Calculated properties

r²SCANh run on Ca2MnSbO6 (C2/m, #12), +2.4% shear deformation between [001] and [010] (remark: not the ground state) finished: largest spin moment on one atom = 3.461 μB
DFT (LDA) run on G-phase MnAl12, biaxial ε∥ = -1.5%, (001) plane finished: density of states within about 0.4 eV of the Fermi level = 0.292 states/eV per atom